{"compound": "KCO2H", "space_group": "Cmcm", "system": "(010) face, film 10.2 angstroms in thickness", "method": "hybrid DFT (HSE06)", "computed VBM–CBM gap [eV]": 5.86}
{"compound": "PtCu2Al", "space_group": "C2/m", "system": "(010) face, film 4.2 angstroms in thickness", "method": "DFT (LDA)", "computed VBM–CBM gap [eV]": 0.00}
{"compound": "TaH2", "space_group": "Fm-3m", "system": "(111) face, film 15.6 angstroms in thickness", "method": "DFT (LDA)", "computed VBM–CBM gap [eV]": 0.00}
{"compound": "In6Al2Sb5PAs2", "space_group": "Imm2", "method": "SCAN0", "computed VBM–CBM gap [eV]": 1.12}
{"compound": "Ti4In3", "space_group": "P6_3/m", "system": "(10-10) face, film 13.8 angstroms in thickness", "method": "r2SCAN+D3(BJ)-ATM", "computed VBM–CBM gap [eV]": 0.00}
{"compound": "BaCaSnP2", "space_group": "Cmc2_1", "method": "hybrid DFT (HSE06)", "computed VBM–CBM gap [eV]": 1.17}
{"compound": "LiIn2Se3I", "space_group": "P1", "method": "hybrid DFT (HSE06)", "computed VBM–CBM gap [eV]": 2.18}
{"compound": "BaSr2Ca4", "space_group": "P3m1", "method": "AM05", "computed VBM–CBM gap [eV]": 0.00}